Calculated properties

Calculations on SiCl4 adsorbed on Si-terminated CoSi2(111) precovered with 9.0 Cl per nm² (1.12 nm² cell) with rev-vdW-DF2 (remark: the surface itself rearranges; may include a further rebuilding of the surface) yield a Bader charge on the adsorbate (net) of 0.01 e, a ΔΦ_ads of -0.01 eV and a highest harmonic wavenumber of the adsorbate of 595 cm⁻¹.